the reaction CCHCO* → CCHC* + O* on Ir(100) by harmonic transition-state theory on r2SCAN+rVV10//rev-vdW-DF2 (remark: the same calculation in rev-vdW-DF2 missed its lab check on barriers) → log10 of the forward rate constant in s⁻¹ (200 °C) -0.9, log10 of the forward rate constant in s⁻¹ (300 °C) 1.4, log10 of the forward rate constant in s⁻¹ (400 °C) 3.0, log10 of the backward rate constant in s⁻¹ (300 °C, per site at unit coverages) 6.9
reaction Al(CH3CH(CH2)CH3)2(Me-amd)* → Al(CH3CH(CH2)CH3)(Me-amd)* + CH3CH(CH2)CH3* on Al/Cu-terminated θ-CuAl2(101), Me-amd: N,N'-dimethylacetamidinate by harmonic transition-state theory on RPBE//rev-vdW-DF2 (remark: the reactant is unbound in this method, so this means little) → log10 of the forward rate constant in s⁻¹ (200 °C) 9.1, log10 of the forward rate constant in s⁻¹ (300 °C) 9.7, log10 of the forward rate constant in s⁻¹ (400 °C) 10.1
dissociation of adsorbed RhCl(CO)<sub>2</sub> into adsorbed Rh(CO)<sub>2</sub> and Cl on H-precovered Rh(211) (11.2 H atoms per nm²), surface cell area 1.07 nm² by harmonic transition-state theory on r2SCAN+rVV10//rev-vdW-DF2 (remark: the same calculation in rev-vdW-DF2 missed its lab check on clean surfaces' barriers; the barrier may be too high, as the path starts above the reactants' lowest state; the slab's lower magnetic state isn't used; may be too fast, as any rise to the separated fragments isn't counted) → log10 of the forward rate constant in s⁻¹ (200 °C) 8.2, log10 of the forward rate constant in s⁻¹ (300 °C) 9.0, log10 of the forward rate constant in s⁻¹ (400 °C) 9.5
the reaction MoOCl3* → MoCl3* + O* on Mo(110) precovered with 10.7 O per nm², 1.12 nm² cell by harmonic transition-state theory on optB88-vdW//rev-vdW-DF2 (remark: the same calculation in rev-vdW-DF2 missed its lab check on clean surfaces' barriers; the layer rearranges into a higher form than its reference, and a lower one may exist; an adsorbed state may be short-lived; it may split as it lands; a ligand has nearly left the adsorbed molecule; the layer has a lower arrangement that the search missed; the barrier may be far too high, as the path may not begin at the reactant's lowest pose; only an estimate, as no saddle converged; may be too fast, as any rise to the separated fragments isn't counted) → log10 of the forward rate constant in s⁻¹ (200 °C) -4.5, log10 of the forward rate constant in s⁻¹ (300 °C) -1.5, log10 of the forward rate constant in s⁻¹ (400 °C) 0.6
reaction Ru(dmbd)(CO)3* → Ru(CH3C(CH2)C(CH2)CH2)(CO)3* + H* on Ru(10-15) precovered with 5.9 O per nm², 1.69 nm² cell, dmbd: 2,3-dimethylbutadiene by harmonic transition-state theory on rev-vdW-DF2 (remark: this method missed its lab check on clean surfaces' barriers; the barrier may be too high, as the path starts above the reactants' lowest state; the layer rearranges into a higher form than its reference, and a lower one may exist; the search may have missed a lower arrangement of the layer; may be too fast, as any rise to the separated fragments isn't counted) → log10 of the forward rate constant in s⁻¹ (200 °C) 2.0, log10 of the forward rate constant in s⁻¹ (300 °C) 3.8, log10 of the forward rate constant in s⁻¹ (400 °C) 5.2, log10 of the reaction probability per collision from the gas (300 °C, if the layer doesn't block it) 0.0
reaction Ni(dmap)2* + H* → Ni(dmap)* + Hdmap* on Ni/Si-terminated NiSi(111), Hdmap: 1-dimethylamino-2-propanol, dmap: 1-dimethylamino-2-propoxide by harmonic transition-state theory on RPBE//rev-vdW-DF2 (remark: the saddle is only one stage's, and another may be higher; the barrier may be far too high, as the path may not begin at the reactant's lowest pose; DFT didn't follow the whole path) → log10 of the forward rate constant in s⁻¹ (200 °C, per site at unit coverages) -22.5, log10 of the forward rate constant in s⁻¹ (300 °C, per site at unit coverages) -16.4, log10 of the forward rate constant in s⁻¹ (400 °C, per site at unit coverages) -12.1
reaction Ni(tmeda)Cl2* → Ni(CH3N(CH3)CH2CHN(CH3)CH3)Cl2* + H* on Al/Ni-terminated NiAl(110) precovered with 21.9 Ni per nm², 1.64 nm² cell, tmeda: tetramethylethylenediamine by harmonic transition-state theory on optB88-vdW//rev-vdW-DF2 (remark: the same calculation in rev-vdW-DF2 missed its lab check on clean surfaces' barriers; the program warned about an electronic state; an adsorbed state may be short-lived; the barrier may be too low, as DFT didn't follow the whole path; may be too fast, as any rise to the separated fragments isn't counted) → log10 of the forward rate constant in s⁻¹ (200 °C) 0.6, log10 of the forward rate constant in s⁻¹ (300 °C) 2.8, log10 of the forward rate constant in s⁻¹ (400 °C) 4.3
the reaction cyclo[CCCHCHCHCH]* → CCHCHCHCHC* on Mo/Si-terminated tetragonal MoSi2(110) by harmonic transition-state theory on optB88-vdW//rev-vdW-DF2 (remark: the same calculation in rev-vdW-DF2 missed its lab check on barriers) → log10 of the forward rate constant in s⁻¹ (200 °C) -7.5, log10 of the forward rate constant in s⁻¹ (300 °C) -3.8, log10 of the forward rate constant in s⁻¹ (400 °C) -1.2, log10 of the backward rate constant in s⁻¹ (300 °C) -3.7